First-principles data

Calculations on MgO(100) covered by Y₂GeO₅(101̄) with r2SCAN+rVV10 with HSE06 band edges yield a VBM of Y₂GeO₅ relative to MgO of -0.94 eV and a CBM of Y₂GeO₅ relative to MgO of -1.77 eV.
With r2SCAN+rVV10 with HSE06 band edges, we obtain for Pbcn Rh2S3(100) on F-43m GaSb(100) a VBM of Rh₂S₃ relative to GaSb of -0.52 eV and a CBM of Rh₂S₃ relative to GaSb of 0.01 eV.
With r2SCAN+rVV10 with HSE06 band edges, we obtain for P-4m2 Si3Ge(112) [diamond structure (110)] on I-42d ZnGeAs2(110) (remark: not checked against measurements) a VBM of Si₃Ge relative to ZnGeAs₂ of -0.10 eV and a CBM of Si₃Ge relative to ZnGeAs₂ of -0.29 eV.
With r2SCAN+rVV10 with HSE06 band edges, we obtain for I-42d ZnSnP2(101) on I-42d ZnGeAs2(101), fit 3 (remark: not checked against measurements) a VBM of ZnSnP₂ relative to ZnGeAs₂ of -0.46 eV and a CBM of ZnSnP₂ relative to ZnGeAs₂ of 0.23 eV.
Calculations on Pm-3m KZnF3(100) on I-43m Ca4Al6O13(100) with r2SCAN+rVV10 with HSE06 band edges yield a VBM of KZnF₃ relative to Ca₄Al₆O₁₃ of 0.13 eV and a CBM of KZnF₃ relative to Ca₄Al₆O₁₃ of 0.91 eV.
With r2SCAN+rVV10 with HSE06 band edges, we obtain for GaAs(111)B covered by hexagonal CdS(101̄0) a VBM of CdS relative to GaAs of -1.01 eV and a CBM of CdS relative to GaAs of -0.13 eV.
Calculations on trigonal La₂O₃(011̄1) covered by KLaO₂(101̄4) with r2SCAN+rVV10 with HSE06 band edges yield a VBM of KLaO₂ relative to La₂O₃ of 0.14 eV and a CBM of KLaO₂ relative to La₂O₃ of 0.00 eV.
Calculations on GdNbO₄(010) covered by HfSiO₄(110) with r2SCAN+rVV10 with HSE06 band edges (remark: 4f levels left out) yield a VBM of HfSiO₄ relative to GdNbO₄ of -0.44 eV and a CBM of HfSiO₄ relative to GdNbO₄ of 1.67 eV.
Calculations on Ia-3 Mg3P2(110) on Fd-3m C(110) with r2SCAN+rVV10 with HSE06 band edges yield a VBM of Mg₃P₂ relative to C of -0.46 eV and a CBM of Mg₃P₂ relative to C of -3.54 eV.
Calculations on InP(110) covered by Ba₂MgWO₆(110) with r2SCAN+rVV10 with HSE06 band edges yield a VBM of Ba₂MgWO₆ relative to InP of -2.43 eV and a CBM of Ba₂MgWO₆ relative to InP of 0.48 eV.
Calculations on F-43m CdTe(100) on F-43m InSb(100), fit 2 with r2SCAN+rVV10 with HSE06 band edges yield a VBM of CdTe relative to InSb of -0.44 eV. In the lab, the interface of InSb with CdTe shows a valence band offset of 0.87 eV (in size, (100) face, room temperature deposit, not ordered, abrupt interface, soft X-ray photoemission).
With HSE06, we obtain for F-43m CuBr(110) on P-4m2 AlGaAs2(100) [zincblende (110)], fit 3 (remark: this method missed its lab check) a VBM of CuBr relative to AlGaAs₂ of -0.49 eV and a CBM of CuBr relative to AlGaAs₂ of -0.08 eV.
With r2SCAN+rVV10 with HSE06 band edges, we obtain for AgTaF₆(001) covered by Ga₇Te₁₀(011̄2) a VBM of Ga₇Te₁₀ relative to AgTaF₆ of 2.40 eV and a CBM of Ga₇Te₁₀ relative to AgTaF₆ of -1.31 eV.
With r2SCAN+rVV10 with HSE06 band edges, we obtain for Cu₂HgSiTe₄(001) covered by cubic GeTe(100) a VBM of GeTe relative to Cu₂HgSiTe₄ of 0.31 eV and a CBM of GeTe relative to Cu₂HgSiTe₄ of -0.10 eV.
Calculations on SiO₂(100) [I4̄2d] covered by InP(110) with r2SCAN+rVV10 with HSE06 band edges yield a VBM of InP relative to SiO₂ of 3.95 eV and a CBM of InP relative to SiO₂ of -2.49 eV.
Calculations on AlF₃(0001) covered by Ca₃BN₃(110) with r2SCAN+rVV10 with HSE06 band edges yield a VBM of Ca₃BN₃ relative to AlF₃ of 7.27 eV and a CBM of Ca₃BN₃ relative to AlF₃ of -2.18 eV.
With r2SCAN+rVV10 with HSE06 band edges, we obtain for F-43m GaSb(111)A on P-3m1 Ag2BaS2(0001) a VBM of GaSb relative to Ag₂BaS₂ of 1.63 eV and a CBM of GaSb relative to Ag₂BaS₂ of 0.26 eV.
With r2SCAN+rVV10 with HSE06 band edges, we obtain for hexagonal MoTe₂(0001) covered by BaTe₂(100) a VBM of BaTe₂ relative to MoTe₂ of 0.75 eV and a CBM of BaTe₂ relative to MoTe₂ of 0.62 eV.
With r2SCAN+rVV10 with HSE06 band edges, we obtain for GaSb(110) covered by KAs(001) a VBM of KAs relative to GaSb of 0.46 eV and a CBM of KAs relative to GaSb of 1.19 eV.
Calculations on CaSO₄(100) covered by Cu₂CdSnTe₄(101) with r2SCAN+rVV10 with HSE06 band edges yield a VBM of Cu₂CdSnTe₄ relative to CaSO₄ of 3.96 eV and a CBM of Cu₂CdSnTe₄ relative to CaSO₄ of -3.75 eV.
With r2SCAN+rVV10 with HSE06 band edges, we obtain for RbN₃(112) covered by InGaAs₂(001) [zincblende (100)] a VBM of InGaAs₂ relative to RbN₃ of 2.61 eV and a CBM of InGaAs₂ relative to RbN₃ of -2.39 eV.
With r2SCAN+rVV10, we obtain for AlSb(111)B covered by InAs(111)A, lattice match 3 (remark: not checked against measurements) a VBM of InAs relative to AlSb of -0.21 eV and a CBM of InAs relative to AlSb of -1.43 eV. Measurements on the interface of AlSb with InAs find a conduction band offset of 1.35 eV (AlSb's edge is the higher, InAs Gamma minimum to AlSb X minima). Measurements on the interface of InAs with AlSb find a valence band offset of 0.11 eV (AlSb's edge is the higher, 300 K).
Calculations on TiCoSb(110) covered by InGaAs₂(100) [zincblende (110)] with r2SCAN+rVV10 with HSE06 band edges yield a VBM of InGaAs₂ relative to TiCoSb of -0.15 eV and a CBM of InGaAs₂ relative to TiCoSb of -0.99 eV.
Calculations on AgBr(100) covered by Al₄C₃(0001) with r2SCAN+rVV10 with HSE06 band edges yield a VBM of Al₄C₃ relative to AgBr of 0.11 eV and a CBM of Al₄C₃ relative to AgBr of 0.31 eV.
With r2SCAN+rVV10 with HSE06 band edges, we obtain for R-3m RbPrSe2(10-14) on F-43m AlP(110) (remark: 4f levels left out) a VBM of RbPrSe₂ relative to AlP of 0.21 eV and a CBM of RbPrSe₂ relative to AlP of 0.45 eV.
With r2SCAN+rVV10 with HSE06 band edges, we obtain for SiGe(110) covered by InGaSb₂(100) [zincblende (110)] a VBM of InGaSb₂ relative to SiGe of 0.01 eV and a CBM of InGaSb₂ relative to SiGe of -0.88 eV.
Calculations on TiO₂(112) [I4₁/amd] covered by XeF₄(102̄) with r2SCAN+rVV10 with HSE06 band edges yield a VBM of XeF₄ relative to TiO₂ of -0.52 eV and a CBM of XeF₄ relative to TiO₂ of 0.53 eV.
Calculations on Pnnm PtO2(110) on Fm-3m Na2S(110) with r2SCAN+rVV10 with HSE06 band edges yield a VBM of PtO₂ relative to Na₂S of 0.20 eV and a CBM of PtO₂ relative to Na₂S of -1.27 eV.
Calculations on CdZnTe₂(001) [zincblende (100)] covered by HgCdTe₂(001) [zincblende (100)], lattice match 2 with r2SCAN+rVV10 (remark: not checked against measurements) yield a VBM of HgCdTe₂ relative to CdZnTe₂ of 0.13 eV and a CBM of HgCdTe₂ relative to CdZnTe₂ of -0.94 eV.
With r2SCAN+rVV10 with HSE06 band edges, we obtain for Fm-3m PbS(100) on Im-3 IrAs3(100) a VBM of PbS relative to IrAs₃ of -0.32 eV.
Calculations on CuInTe₂(001) covered by CdSnAs₂(100), lattice match 2 with r2SCAN+rVV10 with HSE06 band edges (remark: not checked against measurements) yield a VBM of CdSnAs₂ relative to CuInTe₂ of -0.32 eV and a CBM of CdSnAs₂ relative to CuInTe₂ of -0.96 eV.
With r2SCAN+rVV10 with HSE06 band edges, we obtain for BeTe(110) covered by CdSiAs₂(110) (remark: not checked against measurements) a VBM of CdSiAs₂ relative to BeTe of 0.12 eV and a CBM of CdSiAs₂ relative to BeTe of -0.81 eV.